Computed values

With rev-vdW-DF2 with HSE06 band edges, we obtain for Ni$_{\mathrm{Si}}$ in elemental silicon (with the pure elements as reservoirs) (remark: not checked against measurements) a ΔH$_f$ (E$_F$ = E$_{VBM}$ + E$_g$/2) of 1.52 eV and a favoured charge state with the Fermi energy at the middle of the band gap of 0.00 e.
With rev-vdW-DF2, we obtain for P in place of one Si atom 4.4 Å below the Si-terminated tetragonal MoSi2(112) surface a height of the phosphorus atom over the uppermost atoms of the pristine surface of -4.37 Å, a displacement Δr of P from its nominal lattice site of 0.03 Å, a shortest P–Mo distance of 2.53 Å, a shortest P–Si distance of 2.63 Å, a P Bader charge of -0.65 e and a Δr$_{max}$ (host atoms) of 0.09 Å.
With harmonic transition-state theory on r²SCAN+rVV10//rev-vdW-DF2, we obtain for the reaction WO2F2* → WO2F* + F* on Si-terminated tetragonal WSi2(112) (remark: the same calculation in rev-vdW-DF2 missed its lab check on barriers; the barrier may be too low, as DFT didn't follow the whole path) a lg(k$_{fwd}$/s⁻¹) at 200 °C of 8.0, a lg(k$_{fwd}$/s⁻¹) at 300 °C of 8.7, a lg(k$_{fwd}$/s⁻¹) at 400 °C of 9.3, a base-10 logarithm of the per-site reverse rate constant in s⁻¹ at 300 °C and unit coverages of -0.2 and a common logarithm of the reaction probability per molecule striking the surface from the gas at 300 °C of 0.0.
Calculations on the surface reaction CH$_3$C(CH)CH(a) → CH$_3$C(C)CH(a) + H(a) on the N termination of ε-TaN(10-11) with RPBE//rev-vdW-DF2 (remark: the barrier may be far too high, as the path may not begin at the reactant's lowest pose) yield a barrier height from the adsorbed reactant to the transition state of 0.97 eV.
Calculations on the reaction [C2H3O2]* + MoCl5 → Cl* + [C2H3O2]MoCl4* at a full inhibitor layer of acetic acid (bound by AcOH + OH* → C2H3O2* + H2O; 5.4 per nm²) on a-Al$_2$O$_3$ (7.2 OH/nm²) (1.11 nm² cell, gas at 10 Pa) with transition-state theory on r²SCAN+rVV10 (remark: not checked against measurements; an unconfirmed saddle; one patch of a glass that a learned potential made; other bonds change too; the reference layer relaxed to a lower form; the slab has a lower form; with estimated vibrations) yield an activation energy for reaction out of the adsorbed state from the Arrhenius equation at 400 °C of 2.31 eV, a base-10 logarithm of the Arrhenius A factor for reaction from the adsorbed precursor state in s⁻¹ at 400 °C of 13.2, a lg(k/s⁻¹) for the reaction starting from the adsorbed state, 400 °C of -4.1, a log10 of the backward rate constant (s⁻¹) at 400 °C of 3.9 and a log10 of the forward rate per site in s⁻¹ at 400 °C, ignoring the reverse reaction of -10.5.
With HSE06, we obtain for Fe$_{\mathrm{Ba}}$ in rhombohedral barium metatitanate (space group R3m) (remark: a further charge may be stable; this method missed its lab check) a maximum stable charge state, q$_{max}$ of 2 e.
With B3LYP-D4/C-PCM with no outer waters, we obtain for aqueous [Mn(HO2)(H2O)5]²⁺ (octahedral, quintet, ligand bound by 1 O, protonated at O; ligand, in any protonation state: peroxide) (remark: spin-contaminated) an O-H bond distance (most positive H) of 0.974 Å, a zero point energy E$_{ZP}$ of 367.2 kJ mol⁻¹ and a coordination number of the Mn center of 6.
Calculations on the ligand transfer F* + TiCl4 → Cl* + TiFCl3, which hands Cl to the added Zr atom (originally bonded to 6 F) on β-ZrF4(100) with one added ZrF4 unit (1.54 nm² cell) with r²SCAN+rVV10 (remark: the saddle may be that of another motion) yield a ZPVE correction to the activation barrier from the adsorbed state of -0.01 eV and a zero-point vibrational energy correction to the TS energy, with separated reactants as the zero of energy of 0.03 eV.
With r²SCAN+rVV10, we obtain for Ta- and N-doped o-Hf$_{0.5}$Zr$_{0.5}$O$_2$ (Pca2₁), Ta on 3.12% of cation sites and N on 1.56% of anion sites (stress-free, one quasi-random Zr16Hf15TaO63N cell) an average clamped static dielectric constant of 23.3, a static dielectric constant for E ∥ a (long axis), clamped cell of 20.3, a b-axis static k value at fixed strain of 25.2 and a static dielectric constant along the polar c axis at fixed strain of 24.6.
Calculations on the cleavage of the Si–Ge bond by HF in water for the SiH$_2$(OH)-GeH$_3$ cluster model of SiGe (3 further explicit waters, etchant at 1 mol/L, associative path) with ωB97M-V/SMD//B3LYP-D4 (remark: this method missed its lab check; the change with temperature is unreliable; ωB97M-V's barriers for Ge and SiGe are far above those from measured etch rates) yield an overall free-energy barrier ΔG‡ (80 °C, largest climb from the reactants or any earlier minimum) of 68.6 kJ mol⁻¹ and a log10 of the Eyring rate constant per bond (s⁻¹) at 80 °C and 1 M etchant of 2.7.
With RPBE//rev-vdW-DF2, we obtain for the reaction Sc(CH3CH(CH2)CH3)Cp2* + H* → ScCp2* + CH3CH(CH3)CH3* on Al/Sc-terminated Al3Sc(111) (remark: a pose with a barely broken bond is lower) an activation energy E$_a$ (reference: reactants adsorbed separately) of 0.85 eV.
Calculations on the reaction HfCp(NMe2)3 → C11H22HfN3* + H* (by C-H scission; HfCp(NMe2)3 = (cyclopentadienyl)tris(dimethylamido)hafnium) at a full inhibitor layer of iodoethane (bound by EtI → C2H4* + I* + ½ H2; 2.5 per nm²), less one molecule per cell, on bare Ru(0001) surface (1.57 nm² cell, gas at 10 Pa) with transition-state theory on optB88-vdW//r²SCAN+rVV10 (remark: not checked against measurements; with estimated vibrations) yield an activation energy for reaction out of the adsorbed state from the Arrhenius equation at 250 °C of 0.88 eV, a lg(k/s⁻¹) for the reaction starting from the adsorbed state, 250 °C of 4.6, a log10 of the backward rate constant (s⁻¹) at 250 °C of 7.4 and a log10 of the reactive sticking coefficient at 250 °C of -1.0.
With HSE06 on r²SCAN geometries, we obtain for an In atom (bonded to 5 O; to 6 O without the defect; 3.52 Å from the defect) at an O vacancy holding one H (charge -1; as H on metal; the missing O was bonded to 2 In and 1 Ga; nearest metals Ga at 1.7 Å, In at 1.8 Å, In at 2.2 Å, Ga at 3.3 Å and Zn at 3.5 Å) in a-InGaZnO$_4$ (cooling rate 3 K/ps) (remark: such values missed their lab check, which had only other elements; a learned potential made the glass; it may ionize in a larger cell; metals trap two of the electrons, and in HSE06 such forms are almost never as stable as charge +1) a ¹¹⁵In quadrupole coupling C_Q (eQV_zz/h) of 212 MHz.
Calculations on W self-diffusion along the Σ13 (510)[001] symmetric tilt grain boundary in bcc W with RPBE (remark: the same calculation in r2SCAN missed its lab check; a lower path may exist) yield a diffusion barrier of the W vacancy along [001] of 1.16 eV, a diffusion barrier of the W vacancy along [1-50] of 3.05 eV and a W self-interstitial migration energy along [001] of 0.88 eV.
With r²SCAN+rVV10, we obtain for a surface N atom (bonded to 3 H; 2.8 Å above the adsorbate-free surface's top heavy atom) beside reacted HF (split into F (on Al) and H (on N)) on (0001) face of AlN with three quarters of its outermost aluminum atoms bound to NH$_2$ and the remainder to NH$_3$ (coverage 1.00 per nm²) (remark: the slab has an unscreened polarization field; other products may be lower) a length of the shortest nitrogen–hydrogen bond of 1.01 Å and a longest N–H bond length of 1.02 Å.
Calculations on the precursor complex for gas-phase conversion of WCl$_5$ and HOSiH$_2$OSiH$_2$OH into W(OSiH$_2$OSiH$_2$OH)Cl$_4$ and HCl (doublet; path: proton relay through the neighboring OH; second reactant: a molecular model of a pair of neighbouring silanols; surface modeled: silica) with r²SCAN-D4//ωB97X-D3(BJ) (remark: not checked against measurements; strong spin-orbit coupling is left out) yield a relative enthalpy ΔH at 298 K (isolated reactants taken as zero) of -81.2 kJ mol⁻¹.
With HSE06, we obtain for F$_{\mathrm{C}}$ in 4H-carborundum (space group P6$_3$mc) (on the hexagonal site of C, net spin 1 μB at charge 0 and 0 μB at charge -1, in a metastable form at charge 0) (remark: such values missed their lab check) a spectral width of the emission at T = 0 K (h⁺ capture, initial q = -1) of 0.46 eV.
Calculations on the reaction Si-N + H2O → Si-OH + H-N of one molecule with one Si-N bond in SiOCN (amorphous, 11 at% H, model formula Si$_{40}$O$_{40}$N$_{18}$C$_{10}$H$_{14}$) (at one 1.76 Å bond picked as typical, with the attacked Si bonded to 2 O and 2 N, and the leaving N to 3 Si at angles of 119° and 124° to the bond) with PBE0-D3(BJ) on r²SCAN+rVV10 geometries (remark: the same calculation in r2SCAN+rVV10 missed its lab check on reaction energies; the glass is a bond-switching model; includes a lasting rearrangement of the glass) yield a reaction energy relative to the gas-phase molecule and the pristine glass (negative = exothermic) of 0.38 eV.
With rev-vdW-DF2, we obtain for an ordered monolayer of the thiol C8H18S (R-SH → RS* + H*, R = octyl, H* on a surface anion) on bare rutile TiO2(110) (3.49 molecules per nm², 2 per cell) (remark: this kind of calculation missed its lab check; sensitive to the slab's thickness; protons moved, so the layer isn't quite the equation's product) an adlayer thickness from the outermost atom of the uncoated surface to that of the adsorbates, disregarding hydrogen of 7.2 Å.
Calculations on Si-O bond breaking by OH⁻(aq) in SiO$_2$ modeled as a Si(OH)$_2$F-OSi(OH)$_3$ cluster (3 further explicit waters, etchant at 1 mol/L, associative path) with DLPNO-CCSD(T)/CBS//B3LYP-D4 plus ωB97M-V/SMD solvation (remark: this method missed its lab check) yield a ΔG$_{RC}$ relative to isolated reactants (T = 25 °C) of -32.8 kJ mol⁻¹, a ΔG at 25 °C from the separated reactants to the first transition state (Si–O bond formation with hydrogen transfer) of -0.1 kJ mol⁻¹, a Gibbs free energy of the intermediate (adduct) relative to the separated reactants at 25 °C of -38.2 kJ mol⁻¹, a G$_{rel}$(TS2) at 25 °C (Si–O bond rupture, isolated reactants = 0) of 6.0 kJ mol⁻¹ and a ΔG of the product complex vs. separated reactants (25 °C) of -16.9 kJ mol⁻¹.
With r2SCAN, we obtain for Si$_{\mathrm{Ta}}$ in trigonal tantalum heminitride (space group P-31m) a Bader charge on Si of -0.04 e, an atomic magnetic moment of silicon of 0.0 μB, a relaxation volume ΔV$_{rel}$ of -1.0 Å^3 and a nearest Si–N separation of 2.00 Å.
Calculations on the gas-phase dissociative electron attachment e⁻ + HfHF → HfF + H⁻ with ωB97M-V//ωB97X-D3(BJ) (remark: not checked against measurements; spin-contaminated) yield a 0 K thermochemical limit for the reaction of 1.88 eV.
With B3LYP-D4/C-PCM, we obtain for the second transition state in the aqueous cleavage of the Al-O bond of Al(OH)2(H2O)-OAl(OH)2(H2O) (a cluster model of Al2O3) by acetic acid (3 further explicit waters, etchant at 1 mol/L, a path on which the metal first binds the new group; at this point: Al-O breaks) a distance between the central Al and the leaving O of 2.621 Å and a magnitude of the unstable-mode frequency of 122 cm^-1.
Calculations on the reactant complex of the gas-phase protolysis TiBr4 + CH3OH → Ti(CH3O)Br3 + HBr (singlet) with r²SCAN-D4//ωB97X-D3(BJ) (remark: not checked against measurements) yield a relative enthalpy ΔH at 298 K (isolated reactants taken as zero) of -43.0 kJ mol⁻¹.
With r²SCAN+rVV10, we obtain for a free-standing (0001) film of 2 cation layers cut from hexagonal (P-3m1) La2O3 (indexed on a 3.9 × 3.9 × 6.1 Å cell, bare) (remark: not checked against measurements) an effective co-ordination number of cation layer 1, counting inwards from each face and averaging the two of 4.9.
With rev-vdW-DF2, we obtain for an ordered monolayer of the silanetriol C8H20O3Si (O-H* + R-Si(OH)3 → O-Si(OH)2R* + H2O, R = octyl) on OH-terminated α-cristobalite SiO$_2$(101) (single silanols, 4.9 nm⁻²) (4.9 molecules per nm², 2 per cell) (remark: the silanes aren't cross-linked) a count of tail torsion angles in the gauche state of 0 per cell, an average number of molecule–surface bonds of 1 per molecule and a mean d(Si_mol–O_surf) of 1.69 Å.
With r²SCAN-D4//ωB97X-D3(BJ), we obtain for the SnH + H⁻ channel of DEA to gaseous SnH$_2$ (remark: not checked against measurements) a 0 K thermochemical limit for the reaction of 1.84 eV.
Calculations on Ag single atom + 2 V_S (adjacent, both top layer) in free-standing 1H-MoS$_2$ monolayer with RPBE on r²SCAN+rVV10 geometries (remark: the same calculation in r2SCAN+rVV10 missed its lab check) yield a −ΔE$_{ads}$ at the most stable site, relative to the free atom of 1.57 eV, a transition-state energy relative to the isolated atom, for passage through the sheet of 3.91 eV, an energy at the most stable site relative to an adatom on the pristine sheet of -1.41 eV and an energy at the through-sheet saddle point with respect to an adatom on the defect-free sheet of 4.07 eV.
With LAK on r²SCAN geometries, we obtain for an O atom (bonded to 3 Ga; 2.94 Å from the defect) at an O vacancy holding one H (charge +1; as H on metal; the missing O was bonded to 2 In and 1 Ga; nearest metals Ga at 1.8 Å, In at 2.2 Å, In at 2.4 Å, Ga at 3.4 Å and Zn at 3.5 Å) in amorphous In-Ga-Zn-O (In:Ga:Zn = 3:1:2) (remark: such values missed their lab check; a learned potential made the glass) a ¹⁷O NMR quadrupolar coupling parameter C_Q of 5.74 MHz.
With r2SCAN, we obtain for Re$_{\mathrm{Si}}$ in zinc blende Si$_{0.5}$Ge$_{0.5}$ (space group F-43m) (an ordered alloy, net spin 2 μB at charge +1 and 1 μB at charge 0) (remark: one charge would lose its carrier to a band; such values missed their lab check) a reorganisation energy λ for q = +1, starting at the q = 0 equilibrium geometry of 0.04 eV, a S (q = +1, from the q = 0 geometry) of 1.7, a ħω_eff, charge state q = +1, along the +1/0 configuration coordinate of 24 meV, a reorganisation energy λ for q = 0, starting at the q = +1 equilibrium geometry of 0.04 eV, a S (q = 0, from the q = +1 geometry) of 1.7 and a ħω_eff, charge state q = 0, along the +1/0 configuration coordinate of 25 meV.
Calculations on one Zn adatom on the clean monoclinic ZrO$_2$(-111) surface with r²SCAN+rVV10 yield a nearest-neighbour distance to O at the saddle point for the most facile hop of 3.03 Å, a height above the topmost atom of the clean surface at the saddle point of the lowest-barrier hop of 2.02 Å, a Bader partial charge at the lowest-barrier hop's transition state of 0.04 e and an absolute Hirshfeld spin moment of the adatom at the saddle point of the easiest hop of 0.00 μB.
Calculations on a neutral Tc atom interacting with a neutral Cs atom in vacuum (lowest electronic state found, head-on collision, by centre-of-mass energy) with scalar-relativistic CCSD(T) (remark: not checked against measurements) yield a classical turning point at 1000 eV of 0.717 Å and a classical turning point at 3000 eV of 0.516 Å.